| crystal | symmetry | case | method | on-site force constant of F (softest direction) [eV/Å²] | on-site force constant of F (intermediate direction) [eV/Å²] | on-site force constant of F (stiffest direction) [eV/Å²] |
|---|---|---|---|---|---|---|
| monoclinic HfO2 | P21/c | interstitial F, charge -1 | HSE06 | 4.4 | 11.8 | 16.4 |